tetragonal HfO$_2$ | GGA-PBE (remark: without LO-TO splitting) | highest Γ-point phonon frequency: 648 cm^-1 [experiment: HfO2 (monoclinic, P21/c): highest zone-centre phonon = 774 cm⁻¹ (highest Raman-active mode, Raman spectroscopy)]